Calculated properties

Q: What does PBEsol give for neutral antisite Zr on the Mo sublattice in HfZrMoN<sub>3</sub> [P6<sub>3</sub>mc, No. 186] (48 atoms per supercell)?
A: The density of states within about 0.4 eV of the Fermi level is 0.405 states/eV per atom.

Q: What does r2SCAN give for a La-on-Y substitution in Y<sub>2</sub>PdGa<sub>7</sub> [C222, No. 21] (1/6 substitution)?
A: The density of states within about 0.4 eV of the Fermi level is 0.293 states/eV per atom.

Task: estimate the SOGGA result for a neutral P monovacancy in BaRuRhP<sub>2</sub> [I-4m2, No. 119] (25 atoms per supercell).
Answer: density of states within about 0.4 eV of the Fermi level 0.391 states/eV per atom

Q: What does OFR2 give for Sc<sub>2</sub>MoSi<sub>2</sub> [P4/mbm, No. 127]?
A: The density of states within about 0.4 eV of the Fermi level is 0.607 states/eV per atom.

Q: What does r2SCAN+rVV10+SOC give for Pb substituting for In in MgRh3In2 [P-3m1] (1 in 12)?
A: The density of states within about 0.4 eV of the Fermi level is 0.259 states/eV per atom.

Q: What does LDA give for NbSn<sub>2</sub>Se<sub>5</sub>S [Cm, No. 8]?
A: The density of states within about 0.4 eV of the Fermi level is 0.309 states/eV per atom.

Q: What does HSE06 give for a Pb-on-Sn substitution (site 1 of 4) in Ba<sub>2</sub>Ga<sub>3</sub>Sn<sub>5</sub> [C222, No. 21] (1/15 substitution)?
A: The density of states within about 0.4 eV of the Fermi level is 0.354 states/eV per atom.

Q: What does r2SCAN give for a neutral Y vacancy (site 2 of 2) in Y3Au7Ga4 [P-1] (28-atom cell)?
A: The density of states within about 0.4 eV of the Fermi level is 0.436 states/eV per atom.

Task: estimate the TASK result for Ca<sub>3</sub>RhZn<sub>3</sub> [P-1, No. 2].
Answer: density of states within about 0.4 eV of the Fermi level 0.508 states/eV per atom

Task: estimate the r2SCAN result for an As-on-Ge substitution in SrCo<sub>3</sub>Ge<sub>2</sub> [P6/mmm, No. 191] (1/12 substitution).
Answer: density of states within about 0.4 eV of the Fermi level 0.702 states/eV per atom

Q: What does r2SCAN+rVV10 give for a N-on-O substitution in CrSnO<sub>2</sub> [R-3m, No. 166] (1/14 substitution)?
A: The density of states within about 0.4 eV of the Fermi level is 0.113 states/eV per atom, the spin polarisation near the Fermi level is 16.56 % and the largest spin moment on one atom is 2.617 μB.

Task: estimate the HSE06 result for a neutral In self-interstitial in Hf<sub>4</sub>InGa [P4/mcc, No. 124] (24 atoms per supercell).
Answer: density of states within about 0.4 eV of the Fermi level 0.550 states/eV per atom

Q: What does r2SCAN give for a Cu-on-Ni substitution (next to 4 Fe, 4 Mn and 4 Ni) in Mn<sub>2</sub>Fe<sub>3</sub>Ni<sub>3</sub> [P4mm, No. 99] (1/12 substitution)?
A: The density of states within about 0.4 eV of the Fermi level is 0.614 states/eV per atom, the spin polarisation near the Fermi level is -49.46 %, the net spin moment of the cell is 70.7 μB and the largest spin moment on one atom is 3.661 μB.

Task: estimate the r2SCAN result for AuCuAl [Ama2] (remark: doubtful).
Answer: density of states within about 0.4 eV of the Fermi level 0.241 states/eV per atom

Task: estimate the r2SCAN result for In substituting for Zr in ZrTiTe4 [P2/m] (1 in 4).
Answer: density of states within about 0.4 eV of the Fermi level 0.358 states/eV per atom

Task: estimate the LDA result for a neutral Au monovacancy in PtPd<sub>9</sub>Au<sub>2</sub> [P4/mmm, No. 123] (24 atoms per supercell).
Answer: density of states within about 0.4 eV of the Fermi level 1.552 states/eV per atom

Q: What does r2SCAN give for a neutral Hf monovacancy in HfZrAsP [P-6m2, No. 187] (32 atoms per supercell)?
A: The density of states within about 0.4 eV of the Fermi level is 0.351 states/eV per atom.

Q: What does BLYP give for neutral antisite Hf on the Zr sublattice (site 4 of 5) in HfZr<sub>5</sub>NbN<sub>7</sub> [R3m, No. 160] (42 atoms per supercell)?
A: The density of states within about 0.4 eV of the Fermi level is 0.347 states/eV per atom.

Task: estimate the MN12-L result for Hf2RuSi2 [P4/mbm].
Answer: density of states within about 0.4 eV of the Fermi level 0.358 states/eV per atom

Q: What does r2SCAN give for Rb<sub>2</sub>OsF<sub>6</sub> [Fm-3m, No. 225] (remark: doubtful: the run may have ended in a false, metastable or unconverged electronic or spin state)?
A: The density of states within about 0.4 eV of the Fermi level is 0.465 states/eV per atom.

Q: What does r2SCAN+SOC give for a B-on-C substitution (next to 2 Hf and 4 V) in Hf<sub>2</sub>VC<sub>3</sub> [I4/mmm, No. 139] (1/15 substitution)?
A: The density of states within about 0.4 eV of the Fermi level is 0.316 states/eV per atom.

Task: estimate the PBEsol result for SrCa<sub>6</sub> [R-3, No. 148] (remark: doubtful).
Answer: density of states within about 0.4 eV of the Fermi level 1.459 states/eV per atom

Task: estimate the r2SCAN result for a neutral Te vacancy (site 2 of 2) in Y8GaSb3Te4 [R-3m] (32-atom cell).
Answer: density of states within about 0.4 eV of the Fermi level 0.333 states/eV per atom

Q: What does r2SCAN+rVV10 give for Cr<sub>2</sub>FeGaN [P4/mmm, No. 123]?
A: The density of states within about 0.4 eV of the Fermi level is 0.699 states/eV per atom, the spin polarisation near the Fermi level is -0.10 % and the largest spin moment on one atom is 2.283 μB.

Task: estimate the LDA result for PdCu4In [F-43m].
Answer: density of states within about 0.4 eV of the Fermi level 0.358 states/eV per atom

Q: What does optB86b-vdW give for a Ge-on-In substitution in SrMg<sub>5</sub>In<sub>2</sub> [Immm, No. 71] (1/6 substitution)?
A: The density of states within about 0.4 eV of the Fermi level is 0.380 states/eV per atom.

Q: What does r2SCAN give for neutral antisite Y on the Au sublattice in YAuAgAl [F-43m, No. 216] (32 atoms per supercell)?
A: The density of states within about 0.4 eV of the Fermi level is 0.369 states/eV per atom.

Q: What does HSE06 give for a Zn-on-Ag substitution in Au<sub>6</sub>Ag [P4/mmm, No. 123] (1/4 substitution)?
A: The density of states within about 0.4 eV of the Fermi level is 0.216 states/eV per atom.

Task: estimate the r2SCAN+rVV10 result for Ti<sub>2</sub>Nb<sub>4</sub>Co<sub>7</sub> [R3m, No. 160].
Answer: density of states within about 0.4 eV of the Fermi level 1.064 states/eV per atom, spin polarisation near the Fermi level -5.05 % and largest spin moment on one atom 1.821 μB

Q: What does r2SCAN+rVV10 give for TiNiCuZn [F-43m, No. 216]?
A: The density of states within about 0.4 eV of the Fermi level is 0.668 states/eV per atom.

Q: What does SG4 give for a C-on-N substitution (site 5 of 7) in In<sub>2</sub>Ga<sub>6</sub>N<sub>7</sub>Sb [Pm, No. 6] (1/14 substitution)?
A: The density of states within about 0.4 eV of the Fermi level is 0.088 states/eV per atom.

Q: What does r2SCAN give for In<sub>4</sub>NPAs<sub>2</sub> [P-42m, No. 111]?
A: The density of states within about 0.4 eV of the Fermi level is 0.138 states/eV per atom.